Calculated properties

Task: estimate the PBE+D3(BJ) result for a two-dimensional (2D) nanosheet of CuSiO3 (copper(II) metasilicate) (space group Pmma, #51) (1 layer) (remark: not the ground state).
Answer: largest on-site spin moment 0.627 Bohr magnetons

Q: What does PET-OMat-S (machine-learned potential) give for V_Zn⁰ (site 2 of 2) in Zn3CdAs8 (space group C222, #21) (24-atom cell, from the pure elements)?
A: The formation energy is 1.03 eV.